Simulation summary

Crystal & Space group & Case & Theory & Remark & Result & experiment \\
\hline
rock salt MgSe & - & (001) slab, 8.2 Å film & GGA-PBE & doubtful: it includes the strain energy of another functional's geometry & surface energy 0.40 J m-2 & - \\
AgCuP$_8$Sn$_4$Tl$_2$ & C2 & - & LAK & - & calculated electronic band gap 0.38 eV & - \\
AgCu5Sn2 & Amm2 & Li substituting for Cu (site 1 of 3), 1 in 20 & GGA-PBEsol & - & a 4.324 Å; cell parameter along the b axis 5.631 Å; c 9.634 Å; doped-site bond distance d$_{avg}$, averaged over the 12 nearest neighbours 2.757 Å; lattice volume change on a per-atom basis 0.223 % & - \\
CoNi$_2$Si$_6$ & Immm & - & GGA-PBE & - & a 3.816 Å; cell parameter along the b axis 5.399 Å; c 11.43 Å; density ρ 4.864 g/cm3; average nearest-neighbor distance 2.323 Å; minimum distance between any two atoms 2.315 Å & - \\
YSi2TaO8 & I-4m2 & neutral Si vacancy (site 1 of 2), 36-atom cell, from the pure elements & GGA-PBE & doubtful & formation enthalpy 10.74 eV & - \\
AsLiMn & P4/nmm & - & r²SCAN & not the ground state & net magnetization 1.12 μB/atom & - \\
Si2CGe & P3m1 & neutral Li interstitial, 32-atom cell, from the pure elements & r²SCAN & doubtful: it includes the strain energy of another functional's geometry & formation enthalpy 1.26 eV & - \\
CdHg3SeTe3 & R3m & - & Stillinger-Weber (force field) & - & volume 32.3 Å³/atom & - \\
Al$_3$Ga$_5$S$_4$Se$_2$Te$_2$ & P1 & - & GGA-PBE & - & electron effective mass m* 0.61 m_0 & - \\
alpha-GeTe & R3m & (11-20) surface, 4.2 Å film & GGA-PBE & - & calculated electronic band gap 0.55 eV & bulk GeTe (R3m): optical gap 0.5 eV \\
FeNi$_6$ & C2/m & - & GGA-PBE & - & electronic DOS in a window of about ±0.2 eV centered on the Fermi energy 1.280 states/eV per atom; spin polarization near the Fermi level -73.42 %; maximum local spin moment 2.717 μB & - \\
L10 NiFe & P4/mmm & (110) surface, 8.7 Å film & GGA-PBEsol & - & average nearest-neighbor distance 2.441 Å; distance between the top and bottom atomic planes of the slab 6.970 Å; minimum distance between any two atoms 2.424 Å & - \\
AlNbO$_4$ & Pnc2 & neutral vacancy on the Nb sublattice, 48-atom cell & r²SCAN & - & total magnetization of the cell 5 μB; maximum local spin moment 1.030 μB & - \\
ordered In$_{0.5}$Ga$_{0.5}$Se & R3m & two-dimensional crystal, 1 layer & HSE06@PBE & doubtful & ionization potential 6.49 eV & - \\
ThCr2Si2-type LaCo2P2 & I4/mmm & - & GGA-PBE & - & net magnetization 0.18 μB/atom & saturation moment per atom 0.16 μB \\
Ir$_2$NiPtSi$_4$ & Pm & Ga-for-Si substitution (site 4 of 4), 25% Ga & GGA-PBE & - & a 5.505 Å; cell parameter along the b axis 3.420 Å; c 6.201 Å; doped-site bond distance d$_{avg}$, averaged over the 8 nearest neighbours 2.600 Å; lattice volume change on a per-atom basis 2.535 % & - \\
orthorhombic B$_4$Fe & - & (010) slab, 5.3 Å film & r²SCAN & - & electronic DOS in a window of about ±0.2 eV centered on the Fermi energy 0.324 states/eV per atom; spin polarization near the Fermi level -19.76 %; maximum local spin moment 1.268 μB & - \\
AlH$_6$La & R-3m & (11-20) slab, 16.1 Å film & r²SCAN & - & ionization potential 5.65 eV & - \\
AlAsBSb & R3m & (11-20) slab, 3.9 Å film & LDA & doubtful: it includes the strain energy of another functional's geometry & surface energy 0.33 J m-2 & - \\
TiSiO4 & Cmmm & - & LDA & - & ΔH$_f$ -3.17 eV per atom & - \\
Bi$_5$SbSe$_4$Te$_5$ & P3m1 & - & r2SCAN+D3(BJ) & - & calculated maximum gap around the Fermi energy 0.568 eV; calculated energy gap between occupied and unoccupied states 0.568 eV & - \\
ordered Ag$_2$Se$_{0.5}$Te$_{0.5}$ & Pc & (010) slab, 4.3 Å film & HSE06@PBE & - & ionization potential 5.67 eV & - \\
CuO & P4$_2$/mmc & N-for-O substitution, 25% N & LDA & - & a 2.852 Å; c 5.023 Å; doped-site bond distance d$_{avg}$, averaged over the 4 nearest neighbours 1.871 Å; lattice volume change on a per-atom basis -1.259 % & - \\
As$_3$Cs$_4$PSi$_2$ & Cm & - & PBE+D3(BJ) & - & reciprocal of the direction-averaged inverse hole effective mass 0.657 m_0 & - \\
CdCl2-type Cl$_2$Co & R-3m & two-dimensional crystal, 3 layers & LDA & - & work function Φ 6.40 eV & - \\
Hg$_2$Te$_3$Zn & Imm2 & - & LDA & - & volume 31.0 Å³/atom & - \\
hexagonal SnTi$_3$ & - & (0001) slab, 9.5 Å film & AM05 & - & electronic DOS in a window of about ±0.2 eV centered on the Fermi energy 1.510 states/eV per atom & - \\
PdPtS$_2$Se$_2$ & Pc & - & HSE06@PBE & - & calculated minimum direct energy gap 1.529 eV & - \\
AsGa$_3$Sb$_2$ & P3m1 & - & PET-MAD-S 1.6 (machine-learned potential) & - & volume 26.9 Å³/atom & - \\
MnP-type NiSi & Pnma & - & GGA-PBE & doubtful: it includes the strain energy of another functional's geometry & ΔH$_f$ -0.46 eV per atom & formation enthalpy -85.9 kJ/mol \\
2H-Te$_2$W & P6$_3$/mmc & Bi-for-Te substitution, 1 in 16 & LDA & doubtful: it includes the strain energy of another functional's geometry & energy of substitution 1.53 eV & - \\
BCo$_2$ & I4/mcm & (101) slab, 4.8 Å film & LDA & - & net magnetization 0.65 μB/atom & - \\